First-principles data

- CsScTe2 in P63/mmc: DFT-r2SCAN formation energy per atom -1.48 eV atom⁻¹